Formula, Space group, System, Method, Remark, Result
a-In–Ga–Zn–O with cation ratio In:Ga:Zn = 1:1:2, -, "H atom (of a hydroxyl; nearest O at 1.006 and 1.57 Å; its O has Ga at 1.87 Å (which has 4 O), In at 2.16 Å (5 O)) at interstitial H (charge +1; as a hydroxyl; nearest metals Ga at 2.5 Å, Zn at 2.6 Å, Ga at 2.7 Å, In at 2.7 Å and In at 2.8 Å)", r2SCAN, "such values missed their lab check, which had only other elements; a learned potential made the glass; includes a lasting rearrangement of the glass", quadrupolar coupling C_Q(²H) 0.172 MHz; η_Q 0.09
zinc-blende gallium phosphide, -, "Pd dopant on a Ga site, net spin moment: 2 μB for charge -1, 1 μB for charge -2", r2SCAN, "the spin is unsure; such barriers missed their lab check, and real ones can be far lower", "nonradiative electron capture barrier in the Marcus approximation, charge state -1 before capture 0.38 eV; ΔE_b for h⁺ capture (Marcus), initial charge state -2 1.72 eV"
Rh, Fm-3m, "Ti-N pair (Ti on Rh's site and interstitial N), 108-site supercell, 4.26 Å apart, sharing 1 host neighbour, N beside 6 Rh", r2SCAN, -, change in relaxation volume upon pair formation -0.3 Å³; max. displacement of a matrix atom 0.12 Å; partial charge on titanium from Bader analysis 1.53 e; closest Ti-Rh contact 2.62 Å; distance of the titanium atom from its nominal lattice position 0.01 Å; partial charge on nitrogen from Bader analysis -0.88 e
the aqueous cleavage of the Si-N bond of Si(NHSiH3)(NH2)2-NHSiH3 (a cluster model of silicon nitride) by H3PO4 with H3O⁺, -, "3 further explicit waters, etchant at 1 mol/L, its parts already together, associative path", PBE0-D3(BJ)/SMD//B3LYP-D4, this method missed its lab check, Gibbs energy ΔG at 25 °C of the third intermediate (an adduct) referenced to infinitely separated reactants -63.1 kJ mol⁻¹; G(TS4) − G(separated reactants) for Si-N cleavage at 25 °C -44.3 kJ mol⁻¹; ΔG_PC relative to isolated reactants (T = 25 °C) -120.1 kJ mol⁻¹
zircon-type ZrSiO4, -, W interstitial defect, G0W0@r²SCAN + r²SCAN relaxation energies, "a lower state may be missing; spin-orbit coupling matters here, and is left out; less sure for a partly filled d or f shell; an unsure finite-size correction; a charge may not be stable; the host's gap may be too narrow; not converged with the cell's size; not checked against measurements", transition level (4+/5+) above E_v 2.73 eV
N dangling bond (backed by three Si) near the interface of Si3N4 on Si(111), -, "5.2 Å into the amorphous Si3N4 from interface 1, total charge 0, reaction: N-H + H′2 → N-H′ + HH′", HSE06, "one path at one site in one model; more than one step, with one saddle converged; not checked against measurements", ΔE_TS relative to a lone neutral passivated DB and H2 gas 2.24 eV
low-density amorphous InGaZnO4 (5.53 g/cm³), -, "O atom (bonded to 1 Ga and 3 Zn; to 1 Ga and 2 Zn without the defect; 3.42 Å from the defect) at an O vacancy holding one H (charge -1; as H on metal; the missing O was bonded to 1 Ga and 2 Zn; nearest metals Zn at 1.2 Å, Zn at 1.8 Å, Ga at 1.9 Å, Zn at 3.3 Å and Ga at 3.8 Å)", r2SCAN, "such values missed their lab check; a learned potential made the glass; it may ionize in a larger cell; metals trap two of the electrons, and in HSE06 such forms are almost never as stable as charge +1", ¹⁷O C_Q -2.30 MHz; η_Q 0.37
acid ionization of [Ga(C3H4N2)2(H2O)4]³⁺ in water to H⁺ and the conjugate base [Ga(C3H4N2)2(OH)(H2O)3]²⁺, -, "ligand, in any protonation state: pyrazole", ωB97M-V/C-PCM//B3LYP-D4 with no outer waters and a literature proton hydration energy, the same calculation in ωB97M-V/SMD missed its lab check, acidity constant pK_a at 25 °C -9.1
gaseous W(BCl2O)ClF4, -, -, ωB97X-D3(BJ), -, μ_tot 1.62 D
α-phase Ga2O3 (space group R-3c) with 6.25% of the Ga atoms replaced by Si (2.6×10²¹ cm⁻³), -, "periodically repeated neutral dopants, lattice constants fixed at the undoped r2SCAN values, no SOC", r2SCAN, not checked against measurements, "band velocity renormalization v/v_undoped at the Fermi surface (corrected for Brillouin-zone folding) 0.97; Fermi-surface spectral weight of the unfolded band 96 %; Si-derived fraction of the band at the Fermi level E_F 1.3 %; projection of the pristine host band onto the atom the dopant replaces, at the Fermi surface 3.2 %"
a-In–Ga–Zn–O with cation ratio In:Ga:Zn = 5:1:3, -, "O atom (bonded to 2 In and 2 Zn; 2.68 Å from the defect) at an O vacancy holding one H (charge -1; as H on metal; the missing O was bonded to 1 In, 1 Ga and 1 Zn; nearest metals Zn at 1.5 Å, In at 2.1 Å, Ga at 2.5 Å, Zn at 3.3 Å and Zn at 3.4 Å)", r2SCAN, "not checked against measurements; a learned potential made the glass; it may ionize in a larger cell; metals trap two of the electrons, and in HSE06 such forms are almost never as stable as charge +1; without the cell's charged background, about 0.2 eV higher per unit of positive charge; with the core hole its sign may differ", "initial-state O 1s binding energy relative to the average for oxygen in the defect-free film -0.61 eV; O 1s binding energy shift without final-state effects, relative to the same atom in the absence of the defect -0.34 eV"
CH3CH(CH3)OH* dissociation to CH3C(CH3)OH* + H* at the (111) surface of platinum, -, -, harmonic transition-state theory on rev-vdW-DF2, this method missed its lab check on barriers; further bonds break past the saddle, log10 k_fwd (s⁻¹) at 200 °C 9.8; log10 k_fwd (s⁻¹) at 300 °C 10.4; log10 k_fwd (s⁻¹) at 400 °C 10.8; log10 of the reverse reaction rate per site in s⁻¹ at unit coverages and 300 °C 7.4; log₁₀ of the surface reaction probability per collision from the gas phase at 300 °C -0.3
amorphous Ru72Al18O10 (a-Ru72Al18O10), -, quenched from the melt, LDA on PBEsol geometries, "its elements have begun to separate, so it may depend on the cell's size; a learned potential made the glass", density of states at the Fermi energy N(E_F) 0.82 states/(eV atom)
a-In–Ga–Zn–O with cation ratio In:Ga:Zn = 1:3:6, -, "O atom (bonded to 4 Zn; 3.59 Å from the defect) at an O vacancy holding one H (charge +1; as H on metal; the missing O was bonded to 1 Ga and 3 Zn; nearest metals Zn at 1.7 Å, Zn at 2.1 Å, Ga at 2.7 Å, Zn at 2.7 Å and Ga at 3.5 Å)", r2SCAN, such values missed their lab check; a learned potential made the glass, ¹⁷O C_Q 2.12 MHz; η_Q 0.50
bare Ir(111), -, "O atom (in C3NiO3; bonded to C; O-C 1.14 Å) of the adsorbed product of the step Ni(CO)4 → Ni(CO)3* + CO*, coverage 0.98 per nm²", RPBE ΔSCF on r²SCAN+rVV10 geometries, "its lab check passed, but had no case like this; the product may have lower forms; a charge-transfer final state, so the main line may lie higher", BE(O 1s) relative to the Fermi edge with single-line experimental calibration 532.46 eV
Nb, Im-3m, "Os on Nb's site at the 1/2⟨111⟩ edge dislocation, Burgers vector 1/2⟨111⟩, line along ⟨112⟩, glide plane (110), one defect per 8.0 Å of line", PBEsol, -, shortest bond length of Os at the dislocation core 2.51 Å; q_Löwdin(Os) at the dislocation core 0.21 e; distance of the lowest-energy site from the dislocation core centre 1.1 Å; percentage excess in Voronoi volume at its preferred site in the pristine core -3.5 %
bare β-Si3N4(0001), -, "C atom (bonded to 3 H and N; C-N 1.44 Å; one of 2 alike) of intact adsorbed Ti(NMe2)4, coverage 0.67 per nm²", r²SCAN ΔSCF on r²SCAN+rVV10 geometries, "not checked against measurements; the surface is metastable, as it has a lower form; at best metastable, as a reacted form is lower", "core-level C 1s binding-energy shift relative to C bonded to 3 H and N in gaseous Ti(NMe2)4, a mean over 8 such atoms 1.77 eV; initial-state part of the C 1s shift (relative to C bonded to 3 H and N in gaseous Ti(NMe2)4, a mean over 8 such atoms) 2.72 eV; final-state (screening) part of the C 1s shift (relative to C bonded to 3 H and N in gaseous Ti(NMe2)4, a mean over 8 such atoms) -0.95 eV"
diamond cubic silicon, -, "S–F complex (S_Si–F_i), charge 0, spin 1/2, about Cs symmetry, nucleus: Si with 4 Si at 2.36 to 2.37 Å, 5.88 Å from the atom with the most spin, mean of 3 alike", HSE06, probably depends on the cell's size; sensitive to the k-mesh; the isotropic part lacks core polarization, ²⁹Si isotropic hyperfine coupling constant -20.3 MHz; A_dip(²⁹Si) (A∥ = A_iso + 2A_dip) -0.30 MHz
Sn on In's site with added F near the interface of amorphous HfO2 on amorphous In2O3, -, 6.6 Å into the amorphous In2O3 from interface 1, HSE06, one site in one model; the passivant doesn't stay bonded at the defect; includes a wider rearrangement of the stack; not checked against measurements, "E_bind of F (isolated-atom reference, positive = stable against loss of the atom), same charge +1 with and without the atom 1.98 eV; energy required to remove the F atom to a free atom, with the Fermi level at the VBM of amorphous In2O3 4.16 eV; energy released on binding a free F atom, with the Fermi level at mid-gap of amorphous In2O3 3.14 eV"
monoclinic hafnia, "P21/c, No. 14", "N–vacancy complex (N_O–V_O), 3-fold Hf-coordinated O site (mean distance 2.08 Å) and 3-fold Hf-coordinated O site (mean distance 2.08 Å), total magnetic moment 1 μB for q = +2 and 0 μB for q = +1, metastable configuration for q = +1", r2SCAN, "one charge is never the lowest (negative U); the host also self-traps holes; such barriers missed their lab check, and real ones can be far lower", "ΔE_b for h⁺ capture (Marcus), initial charge state +1 0.00 eV"
"α-Al2O3 (surface orientation (1-102), no adsorbates)", -, "ordered monolayer of the carboxylic acid C7H6O2 (R-COOH → RCOO* + H*, R = phenyl, H* on a surface anion), 4.11 × 10¹⁴ molecules/cm², 2 per cell", rev-vdW-DF2, this kind of calculation missed its lab check, "height of the monolayer's topmost atom above that of the uncoated surface, excluding hydrogen atoms 5.8 Å"
aqueous acid attack by H3O⁺ on cluster-modeled SiO2 (Si(OH)F2-OSiH3) with hydrolytic Si-O bond rupture, -, "6 additional explicit H₂O, etchant at 1 mol L⁻¹, associative reaction path", ωB97M-V/C-PCM//B3LYP-D4, "this method missed its lab check; probably too high, as the hydronium must stay beside the bond", "free energy of the pre-reaction complex with respect to the isolated reactants at 25 °C 30.7 kJ mol⁻¹; ΔG‡(TS1) vs. separated reactants (Si–O formation, 25 °C) 55.5 kJ mol⁻¹; free energy of intermediate 1 (adduct) at 25 °C with respect to the separated reactants 44.8 kJ mol⁻¹; free energy of the hydrogen-transfer transition state TS2 with respect to the isolated reactants at 25 °C 60.1 kJ mol⁻¹; Gibbs energy ΔG of the 2nd intermediate (addition complex) relative to the infinitely separated reactants at 25 °C 54.3 kJ mol⁻¹; relative Gibbs energy of the third transition state (hydrogen transfer, 25 °C, separated reactants = 0) 80.7 kJ mol⁻¹"
clean InAs (110) facet, -, "reaction CBr4(g) → CBr3* + Br* (dissociative adsorption; CBr3 goes to the In atom and Br to the As atom) at two bonded surface atoms (bare In and bare As), periodic surface cell, 1.57 nm²", HSE06-D3(BJ)//r²SCAN+rVV10, r2SCAN+rVV10 missed its lab check on barriers; its electronic state is in doubt; other bonds change too; the saddle may be that of another motion, activation barrier relative to an intermediate 0.97 eV; relative energy of the transition state (zero = separated reactants) -0.15 eV; reverse activation energy from an intermediate 1.21 eV
the gas-phase protolysis GaH2(C2H5) + H2 → GaH3 + C2H6, -, -, PBE0-D3(BJ)//ωB97X-D3(BJ), the same calculation in ωB97M-V missed its lab check on activation energies, "ΔH‡ (298 K, singlet path, vs. separated reactants) 108.9 kJ mol⁻¹"
the product complex of the gas-phase protolysis Ru(acac)2(CO)2 + HCl → Ru(acac)Cl(CO)2 + Hacac, -, "singlet; Hacac: acetylacetone (enol), acac: acetylacetonate", PBE0-D3(BJ)//ωB97X-D3(BJ), not checked against measurements, "H_rel (298 K, separated reactants as zero) -46.9 kJ mol⁻¹"
cobalt monosilicide, "P213, No. 198", "unsupported (111) film with a thickness of 0.76 nm, made, asymmetric 12-layer slab, Co-terminated top cut 0.71 Å above the underlying Si layer, ordered O adlayer of 3 atoms nm⁻² on top", r2SCAN, "not checked against measurements; magnetic here, unlike the bulk, perhaps spuriously", [E(slab + n O) − E(slab) − (n/2) E(O2)]/n without ZPE -3.51 eV
bare GaAs(110), -, "etch step (*As)2(*AsBr)GaBr → the surface without it + GaBr(g) (GaBr leaving; once the site has reacted with 1 Br2), 1.35 nm² cell", r²SCAN+rVV10, -, post-reaction outward dipole of the simulation cell minus that of the pre-reaction surface (any gas-phase product excluded) 0.23 e Å
tantalum nitride, "P-62m, No. 189", "Al dopant on a N site, chemical potentials bounded by the elemental phases or spontaneous vacancy formation, competing compounds not considered", r2SCAN, not checked against measurements; may not be converged with the cell's size, "Al impurity formation energy in the Ta-rich limit, referenced to bulk Al 6.44 eV; Al impurity formation energy in the N-rich limit, referenced to bulk Al 9.14 eV"
the gas-phase abstraction Pt(CH3)2(CO)2 + OH → Pt(CH2)(CH3)(CO)2 + H2O, -, -, transition-state theory with Eckart tunneling on PBE0-D3(BJ)//ωB97X-D3(BJ), "not checked against measurements; overstated, as the saddle lies below the reactants", log10(k_∞/cm³ molecule⁻¹ s⁻¹) at 100 °C -10.9; log10(k_∞/cm³ molecule⁻¹ s⁻¹) at 200 °C -11.2; log10(k_∞/cm³ molecule⁻¹ s⁻¹) at 300 °C -11.4; log10(k_∞/cm³ molecule⁻¹ s⁻¹) at 400 °C -11.5
germanium diffusion in the Ru lattice, -, -, RPBE, the same calculation in r2SCAN missed its lab check, E_m of the Ge–vacancy complex on Ru sites 1.91 eV
dimolybdenum carbide, "Pbcn, No. 60", "interstitial In (In_i) diffusion, setting with a shortest and b longest", optB86b-vdW on r²SCAN geometries, not checked against measurements, E_m along [001] 0.55 eV; activation energy for migration in three dimensions 1.75 eV; highest saddle-point energy along the In diffusion path relative to bulk In 8.14 eV
hydroxylated monoclinic ZrO2(-111) surface (4.5 bridging OH/nm²), -, "C atom (bonded to H, 2 C and Zr; one of 2 alike) of intact adsorbed ZrCp(NMe2)3, θ = 0.75 nm⁻²", r²SCAN+rVV10, "partly dissociated, with a bond stretched by over 18%; a bond of the surface opens", bonded C–H distance 1.08 Å; minimum C–C bond length 1.40 Å; maximum bond distance r_max(C–C) 1.43 Å; bonded C–Zr distance 2.84 Å; z coordinate relative to the highest non-hydrogen atom of the slab without adsorbate 3.3 Å